First-principles data

compound & space group & method & density of electronic states g(E) within roughly 0.2 eV on either side of the Fermi level [states/eV per atom] \\
\hline
TiGeSi & C2/c & r²SCAN+SOC & 0.346 \\